Computed values

| compound | symmetry | case | functional | remark | result |
|---|---|---|---|---|---|
| Pt in place of one Ru atom 0.7 Å below the Ru(10-10) surface | - | - | rev-vdW-DF2 | - | height of the platinum atom over the uppermost atoms of the pristine surface -0.57 Å; off-center displacement of Pt 0.11 Å; Pt–Ru NN distance 2.65 Å; Bader effective charge of Pt -0.51 e; largest host-lattice atomic displacement u_max 0.06 Å |
| an O vacancy near the interface of HfO2/SiO2 on Si0.75Ge0.25(001) strained to Si | - | 0.3 Å into the Si0.75Ge0.25 from interface 1, the upper (001) face of Si0.75Ge0.25 against SiO2, total charge 0, reaction: among the atoms of Si-Si + HCl, a step that breaks Si-Si and O-H and forms Si-H and Si-H | RPBE | one path at one site in one model; a more direct path may be much lower; not checked against measurements | E_a (forward) 1.74 eV |
| amorphous SiO2 surface with an OH density of 4.1 nm⁻² | - | reaction O-H* + Ru(EtCp)2 → O-Ru(EtCp)* + EtCpH (Ru(EtCp)2 = bis(ethylcyclopentadienyl)ruthenium) at a full inhibitor layer of CF3COOH (bound by CF3COOH + OH* → C2O2F3* + H2O; 3.4 per nm²), less one molecule per cell,, in-plane cell area 1.45 nm² | r2SCAN+rVV10 | not checked against measurements; one patch of a glass that a learned potential made; the slab has a lower form | reaction energy to the adsorbed products, relative to the separated reactants 1.05 eV |
| Si4O5N2 on Si(001) | - | Si atom (bonded to 2 O at 1.65 to 1.68 Å and 2 Si at 2.42 to 2.61 Å; 2.5 Å from the defect's centre; 0.1 Å into the Si from the interface) at a Si vacancy (charge -1; spin moment 1 μB; 1.8 Å into the Si from the interface) in a stack | r2SCAN ΔSCF on HSE06 geometries | atoms' shifts narrowly missed their lab check; one small model of the interface; the mean of any spin-split line; the frozen core made Si's shifts 12% too large in test molecules | Si 2p core-level shift relative to the mean binding energy inside defect-free Si 2.16 eV |
| rhombohedral-stacked WS2 bilayer in the AbA BcB configuration | - | ε_xx = ε_yy = -4%, atomic planes listed from the bottom, A/B/C for anions and a/b/c for cations | optB86b-vdW | not checked against measurements | electrostatic potential step Δφ across the slab (vacuum above minus below) -42.8 mV; rigid-layer shear mode frequency 16.3 cm-1; LB mode frequency (rigid-layer approximation) 28.4 cm-1; K-point splitting of the top two valence bands 48 meV; interlayer electrostatic potential difference (top minus bottom, averaged over each layer's atoms) -40.8 mV |
| polar Pca2₁ phase of ZrO2 with 3.12 cat.% Ga and 3.12 cat.% Ta | - | σ = 0, one Zr30GaTaO64 SQS supercell, coherent polarization reversal with polar/spacer layer exchange | DFT (r2SCAN) | the same calculation in r2SCAN+rVV10 missed its lab check; another path to the same state is lower; real films switch at far lower fields | ideal coercive field from the steepest point of the switching energy profile, forward 10.0 MV/cm; intrinsic coercive field from max. dE/dP along the path, backward switching 10.0 MV/cm |
| H/Si(111) | - | reaction SiH4(g) + H* → SiH3* + H2(g) (exchange with a surface group; the molecule's Si atom gives one of its own H atoms to the leaving group, and takes the surface's) at a surface Si atom, in-plane supercell area 1.15 nm² | ωB97M-V//r2SCAN+rVV10 | not checked against measurements | ΔE_ads before reaction (negative if bound) -0.17 eV; reaction energy from separated reactants to separated products -0.12 eV; E(adsorbed products) − E(separated reactants), before desorption -0.16 eV; product desorption energy 0.04 eV |
| amorphous Ga2O3 | - | O atom (neighbours Ga at 1.86 Å (which has 4 O), Ga at 1.89 Å (5 O), Ga at 1.98 Å (4 O); 2.69 Å from the defect) at interstitial H (charge -1; as H on metal; nearest metals Ga at 1.6 Å, Ga at 2.3 Å, Ga at 2.6 Å, Ga at 2.7 Å and Ga at 3.1 Å) | HSE06 on r2SCAN geometries | such values missed their lab check; a learned potential made the glass; usually not the lowest form at this charge; includes a lasting rearrangement of the glass | nuclear quadrupole coupling constant C_Q of ¹⁷O 5.06 MHz; quadrupolar asymmetry parameter η_Q 0.69 |
| wurtzite AlN | - | (0001) film at -3% biaxial strain, uniform polarization reversal through the layered hexagonal structure | DFT (LDA) | the same calculation in r2SCAN+rVV10 missed its lab check; real films switch at far lower fields | ideal coercive field from the steepest point of the switching energy profile, forward 52.2 MV/cm; intrinsic coercive field from max. dE/dP along the path, backward switching 52.4 MV/cm |
| reaction SnCl3(OCH2CF3)(g) + e⁻ → SnCl2(OCH2CF3)(g) + Cl⁻(g) | - | - | r2SCAN-D4//ωB97X-D3(BJ) | not checked against measurements | thermodynamic energy threshold E_thr at 0 K -0.14 eV |
| the reaction Mo((CH3)3CN)2(N(CH3)2)2* → Mo(CH3C(CH2)(CH3)N)((CH3)3CN)(N(CH3)2)2* + H* on Mo(110) | - | - | rev-vdW-DF2 | this method puts whole depositions too far uphill | ΔE_r (each adsorbed species calculated separately) -0.40 eV |
| gas-phase reaction SiMe2(OMe)2 + H2O → SiMe(OH)(OMe)2 + CH4 | - | - | transition-state theory on CCSD(T)//PBE0-D3(BJ) | not checked against measurements; the barrier from the reactants' complex may be much higher | log10 k_eff (s⁻¹) per molecule at 100 Pa co-reactant pressure and 200 °C -18.7; log10 k_eff (s⁻¹) per molecule at 100 Pa co-reactant pressure and 300 °C -15.1; log10 k_eff (s⁻¹) per molecule at 100 Pa co-reactant pressure and 400 °C -12.6 |
| gas-phase proton-transfer reaction RhCl(CO)2 + H2O2 → Rh(OOH)(CO)2 + HCl | - | - | r2SCAN-D4//ωB97X-D3(BJ) | the same calculation in ωB97M-V missed its lab check on activation energies; the saddle lies below the separated products | H(TS) − H(separated reactants) at 298 K on the singlet (S = 0) surface -8.0 kJ mol⁻¹ |
| gas-phase ion-pair formation e⁻ + SiH2(tBu) → SiH(tBu)⁺ + H⁻ + e⁻ | - | - | r2SCAN-D4//ωB97X-D3(BJ) | not checked against measurements | thermodynamic energy threshold E_thr at 0 K 9.91 eV |
| beta-zirconium monosilicide | No. 63 | - | rev-vdW-DF2 | - | highest phonon wavenumber, LO-TO splitting not included 410 cm-1; zero-point vibrational energy (ZPVE) 0.046 eV per atom; S_vib at 298 K per mole of formula units 48.2 J/(mol K) |
| HfI4 + BH3 → HfHI3 + BH2I (gas-phase ligand exchange) | - | - | PBE0-D3(BJ)//ωB97X-D3(BJ) | not checked against measurements | enthalpy of reaction at 298 K 114.7 kJ mol⁻¹ |
| Al3Pt2 | No. 164 | exchange of a host Pt atom with a neighboring Pt vacancy, hop length 4.23 Å, hop vector (0.33, 0.67, 0.67) in units of the lattice vectors a, b, c | RPBE + a wind-force scattering model | the same calculation in r2SCAN missed its lab check; its sign is often wrong in transition metals; the jump passes through an intermediate minimum | electromigration wind-force coefficient K, Z*_wind × ρ, with j parallel to the jump vector (negative = force in the direction of electron flow) -328 μΩ·cm |
| dizirconium silicide (Zr2Si) | No. 140 | - | hybrid DFT (HSE06) | not checked against measurements | spin-summed Fermi surface area 15.1 Å⁻²; mean Fermi velocity v_F 5.70 ×10⁵ m/s; N(E_F) 0.370 states/(eV atom) |
| amorphous In-Ga-Zn oxide (In:Ga:Zn = 3:2:1) | - | O atom (neighbours In at 2.07 Å (which has 4 O), In at 2.11 Å (4 O), In at 2.29 Å (6 O); 3.65 Å from the defect) at an O vacancy (charge +1; the missing O was bonded to 1 In, 2 Ga and 1 Zn; nearest metals In at 2.0 Å, Ga at 2.0 Å, Zn at 2.5 Å, Ga at 2.5 Å and Ga at 3.5 Å) | HSE06 on r2SCAN geometries | a learned potential made the glass; this form is never the stable one in HSE06 | s-orbital spin population in the atom's PAW sphere 0.004 electrons; p contribution to the atom's net spin in its projector augmented-wave (PAW) sphere 0.077 electrons |
| amorphous InGaZnO4 of low density (5.53 g/cm³) | - | Ga atom (bonded to 4 O at 1.83 to 1.88 Å), defect-free, quenched sample 3 | HSE06 on r2SCAN geometries | such values missed their lab check; a learned potential made the glass; the sign means little, as η is near 1 | ⁷¹Ga quadrupolar coupling constant C_Q 12.7 MHz |
| gaseous tris(N,N'-diisopropylformamidinato)indium (In(iPr-fmd)3) | - | N atom (bonded to 2 C and In; one of 6 alike), isolated molecule | r2SCAN on r2SCAN+rVV10 geometries | - | Bader atomic charge q(N) in the electronic ground state -1.36 e; final-state Bader charge of N, including the core-hole charge -1.23 e; range of initial-state N 1s core-level shifts among like atoms (max − min) 0.08 eV |
| the reaction AlH3(N(CH3)3)* → AlH2(N(CH3)3)* + H* on Al/Sc-terminated Al3Sc(111) precovered with 10.3 Sc per nm² | - | 1.16 nm² cell | optB88-vdW//rev-vdW-DF2 | the same calculation in rev-vdW-DF2 missed its lab check on clean surfaces' barriers; it may split as it lands; the saddle has no imaginary mode on a rigid slab | E_a from the adsorbed reactant 0.10 eV |
| disordered RuO2 layer on Ru(0001), with 3.8 OH per nm² (a model of ruthenium's native oxide) | - | reaction OH* + BuSH → SBu* + H2O (BuSH = butanethiol), 1.57 nm² cell, gas at 10 Pa | transition-state theory on rev-vdW-DF2//r2SCAN+rVV10 | this method missed its lab check on sticking probabilities; its electronic state is in doubt; one patch of a glass that a learned potential made; other bonds change too | log10(r_net / s⁻¹) per site at 150 °C, competing reactions neglected 3.1; log10(r_net / s⁻¹) per site at 250 °C, competing reactions neglected 3.7; log10(r_net / s⁻¹) per site at 350 °C, competing reactions neglected 3.0; log10(r_net / s⁻¹) per site at 450 °C, competing reactions neglected 2.4 |
| gas-phase dissociation AlBr3(thf)⁺ → AlBr3⁺ + THF | - | thf: tetrahydrofuran | ωB97M-V//ωB97X-D3(BJ) | not checked against measurements | dissociation energy (T = 0 K) 2.83 eV |